First-principles data

- K4La3InO8 (R-3m): r2SCAN shifted to the HSE06 gap threshold energy for direct absorption of 1 per micrometer 3.92 eV, theoretical onset–gap separation (E_onset − E_gap) 0.20 eV, threshold energy for direct absorption of 10 per micrometer 5.35 eV, α at 589 nm (direct transitions only) 0.00 per μm, ideal solar conversion efficiency of a 0.5 micron thick PV cell without phonon-assisted absorption 0.2 %
- C10H11N3O3 (P-1): r2SCAN+rVV10 shifted to the HSE06 gap threshold energy for direct absorption of 1 per micrometer 3.34 eV, theoretical onset–gap separation (E_onset − E_gap) 0.10 eV, threshold energy for direct absorption of 10 per micrometer 3.43 eV, α at 589 nm (direct transitions only) 0.00 per μm, ideal solar conversion efficiency of a 0.5 micron thick PV cell without phonon-assisted absorption 2.0 %
- InTiF6 (P-1): r2SCAN+U shifted to the HSE06 gap threshold energy for direct absorption of 1 per micrometer 3.19 eV, theoretical onset–gap separation (E_onset − E_gap) 0.13 eV, threshold energy for direct absorption of 10 per micrometer 7.93 eV, α at 589 nm (direct transitions only) 0.00 per μm, ideal solar conversion efficiency of a 0.5 micron thick PV cell without phonon-assisted absorption 1.2 %
- Rb4PbBr6 (R-3c): r2SCAN shifted to the HSE06 gap + spin-orbit coupling threshold energy for direct absorption of 1 per micrometer 3.91 eV, theoretical onset–gap separation (E_onset − E_gap) 0.01 eV, threshold energy for direct absorption of 10 per micrometer 3.94 eV, α at 589 nm (direct transitions only) 0.00 per μm, ideal solar conversion efficiency of a 0.5 micron thick PV cell without phonon-assisted absorption 0.1 %
- C4H8CrO5 (C2/c): r2SCAN+U+rVV10 shifted to the HSE06 gap threshold energy for direct absorption of 1 per micrometer 5.11 eV, theoretical onset–gap separation (E_onset − E_gap) 0.88 eV, threshold energy for direct absorption of 10 per micrometer 5.20 eV, α at 589 nm (direct transitions only) 0.00 per μm, ideal solar conversion efficiency of a 0.5 micron thick PV cell without phonon-assisted absorption 0.0 %
- BaHgO2 (P6322): r2SCAN shifted to the HSE06 gap threshold energy for direct absorption of 1 per micrometer 4.21 eV, theoretical onset–gap separation (E_onset − E_gap) 0.41 eV, threshold energy for direct absorption of 10 per micrometer 4.91 eV, α at 589 nm (direct transitions only) 0.00 per μm, ideal solar conversion efficiency of a 0.5 micron thick PV cell without phonon-assisted absorption 0.0 %
- Tm2O2Se (thulium oxide selenide) (P-3m1): r2SCAN shifted to the HSE06 gap (remark: 4f levels left out) threshold energy for direct absorption of 1 per micrometer 4.16 eV, theoretical onset–gap separation (E_onset − E_gap) 1.07 eV, threshold energy for direct absorption of 10 per micrometer 4.97 eV, α at 589 nm (direct transitions only) 0.00 per μm, ideal solar conversion efficiency of a 0.5 micron thick PV cell without phonon-assisted absorption 0.2 %
- BaSrP2O7 (Pnma): r2SCAN shifted to the HSE06 gap threshold energy for direct absorption of 1 per micrometer 7.88 eV, theoretical onset–gap separation (E_onset − E_gap) 0.89 eV, threshold energy for direct absorption of 10 per micrometer 8.85 eV, α at 589 nm (direct transitions only) 0.00 per μm, ideal solar conversion efficiency of a 0.5 micron thick PV cell without phonon-assisted absorption 0.0 %
- BaScReO6 (P312): r2SCAN shifted to the HSE06 gap threshold energy for direct absorption of 1 per micrometer 3.93 eV, theoretical onset–gap separation (E_onset − E_gap) 0.32 eV, threshold energy for direct absorption of 10 per micrometer 4.24 eV, α at 589 nm (direct transitions only) 0.00 per μm, ideal solar conversion efficiency of a 0.5 micron thick PV cell without phonon-assisted absorption 0.2 %
- KBe2CrF8 (R-3): r2SCAN+U shifted to the HSE06 gap threshold energy for direct absorption of 1 per micrometer 6.19 eV, theoretical onset–gap separation (E_onset − E_gap) 0.13 eV, threshold energy for direct absorption of 10 per micrometer 7.23 eV, α at 589 nm (direct transitions only) 0.00 per μm, ideal solar conversion efficiency of a 0.5 micron thick PV cell without phonon-assisted absorption 0.0 %
- Ag5BiF8 (I-4m2): r2SCAN shifted to the HSE06 gap threshold energy for direct absorption of 1 per micrometer 3.53 eV, theoretical onset–gap separation (E_onset − E_gap) 0.47 eV, threshold energy for direct absorption of 10 per micrometer 3.80 eV, α at 589 nm (direct transitions only) 0.00 per μm, ideal solar conversion efficiency of a 0.5 micron thick PV cell without phonon-assisted absorption 1.0 %
- CaSc2O4 (calcium scandium oxide) (Cmcm): r2SCAN shifted to the HSE06 gap threshold energy for direct absorption of 1 per micrometer 5.04 eV, theoretical onset–gap separation (E_onset − E_gap) 0.55 eV, threshold energy for direct absorption of 10 per micrometer 5.80 eV, α at 589 nm (direct transitions only) 0.00 per μm, ideal solar conversion efficiency of a 0.5 micron thick PV cell without phonon-assisted absorption 0.0 %